Calculated properties

Q: What does PBEsol on HSE06 geometries give for the complex formed by a lithium interstitial and a silicon vacancy (Li_{i}–v_{Si}) in c-Si (charge +1, spin 1, about Cs symmetry, nucleus: Si with 3 Si at 2.31 to 2.35 Å and 1 Li at 2.46 Å, with the most spin, mean of 2 alike)?
A: The ∫(ρ↑ − ρ↓) dV over the atom's Voronoi cell is 0.257 electrons.

Task: estimate the r2SCAN ΔSCF on r2SCAN+rVV10 geometries result for a surface O atom (bonded to H and Si, and to Hf of the adsorbate; donating an H bond to O; 0.1 Å above the adsorbate-free surface's top heavy atom) beside the adsorbed product of the step O-H* + HfCl4 → O-HfCl3* + HCl on α-quartz SiO2(0001) with 9.7 geminal silanols per nm² (coverage 0.70 per nm²) (remark: its lab check passed, but had no case like this; the product may have lower forms).
Answer: binding energy E_b of the oxygen 1s level with respect to the vacuum level of the surface without adsorbates (calibrated to one measured line) 539.08 eV, ΔBE(O 1s) vs. the substrate peak 1.07 eV, ΔBE_initial(O 1s) vs. substrate peak 0.97 eV and final-state component of the O 1s CLS (referenced to the substrate line) 0.10 eV

Q: What does DFT-r2SCAN give for an In atom (with a share of the trapped electrons; neighbours O at 2.12, 2.15, 2.27 and 2.39 Å; nearest metal In at 2.96 Å; 1.67 Å from the defect) at an O vacancy (charge 0; the missing O was bonded to 2 In and 1 Ga; nearest metals In at 1.7 Å, In at 1.9 Å, Ga at 2.3 Å, In at 3.3 Å and In at 3.7 Å) in amorphous In-Ga-Zn oxide (In:Ga:Zn = 3:1:2) (remark: such values missed their lab check, which had only other elements; a learned potential made the glass; it may ionize in a larger cell)?
A: The ¹¹⁵In nuclear quadrupole coupling constant (C_Q) is 266 MHz and the quadrupole asymmetry parameter η is 0.51.

Q: What does DFT (LDA) give for t-phase HfO2 (P42/nmc) with 6.25% Ba (cation-site basis) and 3.12% compensating O vacancies (O-site basis) (σ = 0, single SQS configuration, Hf30Ba2O62) (remark: the same calculation in r2SCAN+rVV10 missed its lab check; the tetragonal cell is distorted, and is tetragonal only on average)?
A: The total energy relative to the ferroelectric orthorhombic phase (Pca21) is -5.7 meV per formula unit.

Task: estimate the transition-state theory with Eckart tunneling on ωB97M-V//ωB97X-D3(BJ) result for the addition channel of the gas-phase WOCl4 + BH3 reaction leading to WH(BH2O)Cl4 (remark: not checked against measurements; may be far slower at low pressure).
Answer: log10 per-collision reaction probability (HPL, 100 °C) -4.8, log10 per-collision reaction probability (HPL, 200 °C) -4.6, log10 per-collision reaction probability (HPL, 300 °C) -4.4 and log10 per-collision reaction probability (HPL, 400 °C) -4.3

Q: What does r2SCAN+rVV10 give for the (11-20)-plane 180° domain wall of wz-SiC (armchair-type inversion domain boundary, (0001) biaxial strain -4%) (remark: this method missed its lab check)?
A: The excess length normal to the domain wall is 2 pm.

Q: What does optB88-vdW//rev-vdW-DF2 give for EtCpH* → EtCp* + H* on the Co(0001) surface (EtCpH: 1-ethylcyclopentadiene) (remark: not checked against measurements)?
A: The reaction energy with each species adsorbed separately is -0.55 eV.

Task: estimate the r2SCAN+rVV10 result for the reaction [C2H3O2]* + MoCl5 → Cl* + [C2H3O2]MoCl4* at a full inhibitor layer of acetic acid (bound by AcOH + OH* → C2H3O2* + H2O; 5.7 per nm²) on wurtzite CoO(0001) with 5.7 bridging OH per nm² (a model of cobalt's native oxide) (1.40 nm² cell) (remark: not checked against measurements; from a constrained structure, not a true saddle; its electronic state is in doubt; the adsorbed precursor is ionized, so this holds only at about one per cell).
Answer: activation barrier relative to the adsorbed state 0.31 eV

Task: estimate the DFT-r2SCAN result for an O atom (bonded to 1 Ga and 3 Zn; to 1 Ga and 2 Zn without the defect; 3.71 Å from the defect) at an O vacancy holding one H (charge -1; as H on metal; the missing O was bonded to 1 Ga and 2 Zn; nearest metals Ga at 1.6 Å, Zn at 2.4 Å, Zn at 2.8 Å, Zn at 3.3 Å and Ga at 3.3 Å) in reduced-density amorphous InGaZnO4 (ρ = 5.53 g cm⁻³) (remark: not checked against measurements; a learned potential made the glass; metals trap two of the electrons, and in HSE06 such forms are almost never as stable as charge +1; without the cell's charged background, about 0.2 eV higher per unit of positive charge; with the core hole its sign may differ).
Answer: initial-state O 1s core-level binding energy shift relative to the O average in the defect-free film 0.14 eV and O 1s BE shift (initial state only, same atom, defective minus pristine) 0.49 eV

Q: What does DFT (LDA) give for wurtzite AlN with 12.5% Be on the cation sublattice compensated by V_N on 4.17% of N sites (σ = 0, single SQS configuration, Al42Be6N46) (remark: the same calculation in r2SCAN+rVV10 missed its lab check)?
A: The thickness-mode electromechanical coupling coefficient kt² is 8.1 %.

Task: estimate the RPBE//r2SCAN+rVV10 result for the reaction O-H* + SnCl4 → O-SnCl3* + HCl (first ligand exchange) on hydroxylated β-Ga2O3(010) with 5.8 terminal and 5.8 bridging OH/nm² (1.37 nm² simulation cell) (remark: r2SCAN+rVV10 missed its lab check on barriers; the saddle covers only part of the step).
Answer: E_a from the adsorbed state 1.30 eV, E_TS − E(separated reactants) 1.11 eV, energy barrier of the reverse surface reaction, from adsorbed products 0.17 eV and overall energy barrier including desorption (largest rise from any state to a later one) 1.30 eV

Q: What does rev-vdW-DF2//r2SCAN+rVV10 give for the reaction O-[C3H9Si]* + Hf(NMe2)4 → O-Hf(NMe2)3* + [C3H9Si]NMe2 (Hf(NMe2)4 = tetrakis(dimethylamido)hafnium) at a full inhibitor layer of (dimethylamino)trimethylsilane (bound by SiMe3(NMe2) + H* → SiC3H9* + C2H7N; 3.4 per nm²) on amorphous TiO2 with 4.1 OH per nm² (1.46 nm² cell) (remark: not checked against measurements; from a constrained structure, not a true saddle; one patch of a glass that a learned potential made)?
A: The energy of the transition state with respect to the separated reactants is 0.99 eV and the activation barrier relative to the adsorbed state is 1.56 eV.

Task: estimate the r2SCAN + Boltzmann transport result for fcc Ir(100) under a thin melt-quenched Ta layer (layer of 26 atoms per nm², mean of 2 samples, 118 Å² surface cell) (remark: this method missed its lab check; a learned potential made the layer; so thin a layer can crystallize, which makes the result depend on the cell; the samples are probably one ordered structure).
Answer: surface diffuseness 1 − p (0 = fully specular) 0.588 and Δρ·d per surface, thick-film limit 4.36 μΩ cm nm

Q: What does rev-vdW-DF2 give for solid Ir2(C3H3N2)2(CO)4 (C3H3N2 has SMILES c1cn[n-]c1) (molecular crystal, space group Pnma, 4 formula units per primitive cell, hypothetical packing copied from the Rh analogue)?
A: The density is 3.181 g cm⁻³, the shortest lattice parameter is 6.408 Å, the second-longest unit-cell edge is 13.148 Å and the maximum cell length is 15.630 Å.

Task: estimate the RPBE//rev-vdW-DF2 result for CCO_ads on tungsten (110) (remark: the same calculation in rev-vdW-DF2 missed its lab check).
Answer: energy of formation from CH4(g), H2O(g) and H2(g) 2.53 eV

Q: What does CCSD(T)//PBE0-D3(BJ) give for the gas-phase reaction Ru(CH2CHCH2)2(cod) → Ru(cod) + CH2CHCH2CH2CHCH2 (cod: 1,5-cyclooctadiene) (remark: the same calculation in ωB97M-V missed its lab check on main-group barriers; the saddle lies below the separated products)?
A: The Eyring activation enthalpy at 298 K (single step) is 245.5 kJ/mol.

Q: What does PBEsol on HSE06 geometries give for a missing zinc atom (VZn) in B4 ZnO (charge -1, spin 1/2, about Cs symmetry, nucleus: Zn with 4 O at 1.96 to 1.98 Å, 4.82 Å from the atom with the most spin, mean of 2 alike) (remark: the sign means little, as η is near 1)?
A: The zinc-67 nuclear quadrupole coupling constant (NQCC) is 1.82 MHz.

Task: estimate the r2SCAN+rVV10//rev-vdW-DF2 result for the dissociation of adsorbed C2H5 into adsorbed CH3CH and H on the Al/Ir-terminated IrAl(110) surface (remark: the same calculation in rev-vdW-DF2 missed its lab check).
Answer: intrinsic activation energy of the surface step, from the adsorbed reactant 0.40 eV

Task: estimate the r2SCAN ΔSCF on r2SCAN+rVV10 geometries result for a Si atom (bonded to 3 H and N; one of 3 alike) of intact adsorbed trisilylamine on amorphous Al2O3 with 7.2 F per nm² (coverage 0.90 per nm²) (remark: not checked against measurements; one small patch, and a learned potential made the glass; the surface is metastable, as it has a lower form).
Answer: ΔE_B(Si 2p3/2) relative to gaseous SiH3(NSi2H6) (reference Si bound to 3 H and N) 0.75 eV, initial-state part of the Si 2p3/2 shift (relative to Si bonded to 3 H and N in gaseous SiH3(NSi2H6)) 1.61 eV and final-state (screening) part of the Si 2p3/2 shift (relative to Si bonded to 3 H and N in gaseous SiH3(NSi2H6)) -0.86 eV

Q: What does DFT-r2SCAN give for a substitutional chlorine impurity (Cl_O) in amorphous In-Ga-Zn-O of composition In:Ga:Zn = 1:1:4 (O site originally coordinated by Ga (1.84 Å), two Zn (1.99 and 2.25 Å) and In (2.18 Å)) (remark: a learned potential made the glass; not checked against measurements; one site in one model; in a larger cell the conduction band may take its electrons)?
A: The E_c − ε(1-/1+) is -0.60 eV.

Task: estimate the optB88-vdW//rev-vdW-DF2 result for the reaction CHCHCCH* → CHCHCC* + H* on Ru(10-15) (remark: the same calculation in rev-vdW-DF2 missed its lab check).
Answer: intrinsic activation energy of the surface step, from the adsorbed reactant 0.53 eV

Q: What does transition-state theory on r2SCAN+rVV10 give for the reaction Ta-O + NH3 → Ta-NH2 + H-O of one molecule with one Ta-O bond in Ta2O5 glass (bond selected as typical, Ta–O distance 2.13 Å, first shell of 6 O for the attacked Ta and 3 Ta for the leaving O, Ta–O–Ta angles involving the bond 98°, 147°) (remark: not checked against measurements; a learned potential made the glass; rough, as the saddle's unstable mode wasn't resolved; the attacked bond doesn't fully break; no tunnelling or back reaction)?
A: The log10(A/s⁻¹) at 25 °C (ZPE term included in A) is 14.0, the log10(A/s⁻¹) at 400 °C (ZPE term included in A) is 13.4 and the log10(A/s⁻¹) at 900 °C (ZPE term included in A) is 13.3.

Q: What does DFT-r2SCAN give for the Σ21 (4-21)[11-2] symmetric tilt grain boundary in fluorite NiSi2 (remark: not checked against measurements)?
A: The work of separation per unit area is 1.70 J/m².

Task: estimate the DLPNO-CCSD(T)/CBS//B3LYP-D4 plus ωB97M-V/SMD solvation with no outer waters result for [In(NH3)2(H2O)4]³⁺ + NH3 ⇌ [In(NH3)3(H2O)3]³⁺ + H2O in water (remark: the same calculation in ωB97M-V/SMD missed its lab check; the method's mean absolute error on like measurements is 9.5 log units).
Answer: base-10 logarithm of the binding constant K at 25 °C 7.1

Q: What does DFT-r2SCAN give for decohesion between adjacent (111) planes in Rh (Fm-3m) (interlayer spacing 2.19 Å at the cleavage plane)?
A: The traction at a rigid opening displacement of 1.4 Å is 15.0 GPa, the traction at a rigid opening displacement of 1.9 Å is 7.53 GPa, the traction at a rigid opening displacement of 2.6 Å is 2.69 GPa and the traction at a rigid opening displacement of 3.6 Å is 0.63 GPa.

Task: estimate the DD-r2SCAN result for the complex formed by a hydrogen interstitial and a hydrogen interstitial (H_{i}–H_{i}) in zinc-blende ZnS (lowest-energy structure taken separately for each charge) (remark: not checked against measurements).
Answer: Ω_rel at q = 0 6.7 Å^3, lowest (most negative or least positive) strain derivative of the formation energy among defect orientations, (001) biaxial tension, q = 0 -35 meV/%, max. slope of formation energy vs. (001) biaxial tensile strain across orientational variants of the defect, charge 0 -23 meV/%, dE_f/dε for uniaxial stress ∥ [110] (ε > 0 in tension, q = 0, min. over orientations) -18 meV/% and strain derivative of the defect formation energy for uniaxial stress along [110] (tensile strain positive), charge state 0, maximum over defect orientations -12 meV/%

Q: What does DFT-PBEsol give for monoclinic (P21/c) ZrO2 with La on 6.25% of the cation sites and Mo on 3.12% of the cation sites (stress-free, one quasi-random Zr29La2MoO64 cell)?
A: The mean static dielectric constant at fixed strain is 22.4, the smallest principal component of the clamped static dielectric tensor is 17.9, the intermediate principal low-frequency dielectric constant at constant strain, ionic plus electronic is 23.4 and the largest principal static dielectric constant at fixed strain is 26.0.

Task: estimate the DFT-r2SCAN result for an ordinary Si-Si bond near the interface between SiO2 and Si(001) (model 2) (1.9 Å from interface 1 into the Si, bonds to 2 O and 2 Si) (remark: one site in one model; shallow levels aren't counted).
Answer: stable defect charge state q from VBM to CBM of Si 0.00 e

Task: estimate the LAK on r2SCAN geometries result for an O atom (bonded to 2 In, 1 Ga and 1 Zn; 2.68 Å from the defect) at an O vacancy holding one H (charge -1; as H on metal; the missing O was bonded to 2 In and 2 Zn; nearest metals Zn at 2.0 Å, In at 2.1 Å, In at 2.3 Å, Zn at 2.4 Å and Ga at 2.7 Å) in In-Ga-Zn oxide (amorphous, 2:1:2 metal atomic ratio) (remark: such values missed their lab check; a learned potential made the glass; it may ionize in a larger cell; metals trap two of the electrons, and in HSE06 such forms are almost never as stable as charge +1).
Answer: ¹⁷O quadrupole coupling constant (C_Q) 3.29 MHz

Q: What does scalar-relativistic r2SCAN give for the iron–xenon neutral-atom pair in isolation (lowest-lying electronic state obtained)?
A: The energy of the second-lowest electron configuration found relative to the lowest at r = 1.3 Å is 0.13 eV, the energy of the second-lowest electron configuration found relative to the lowest at r = 1.4 Å is 0.11 eV, the energy of the second-lowest electron configuration found relative to the lowest at r = 1.5 Å is 0.10 eV, the energy of the second-lowest electron configuration found relative to the lowest at r = 1.6 Å is 0.10 eV, the energy of the second-lowest electron configuration found relative to the lowest at r = 1.8 Å is 0.05 eV and the energy of the second-lowest electron configuration found relative to the lowest at r = 2 Å is 0.10 eV.

Q: What does RPBE ΔSCF on r2SCAN+rVV10 geometries give for a C atom (bonded to H and 2 C) of intact adsorbed HfCp2Me2 on bare (110)-oriented molybdenum surface (0.89 nm⁻² coverage) (remark: not checked against measurements; partly dissociated, with a bond stretched by over 18%; at best metastable, as a reacted form is lower)?
A: The core-level C 1s binding-energy shift (relative to C bonded to H, 2 C and Hf in gaseous HfCp2Me2, after adding the adsorbate-free surface's work function) is -1.47 eV.

Task: estimate the DFT-HSE06 result for amorphous indium gallium oxide (1:1 In:Ga) with one O replaced by N (O site originally coordinated by two Ga at 1.82 and 2.01 Å and two In at 2.16 and 2.20 Å) (remark: a learned potential made the glass; not checked against measurements, and a related check on crystals missed; a single hole may be bound too weakly; one site in one model; includes a lasting rearrangement of the glass).
Answer: defect correlation energy U_eff -1.13 eV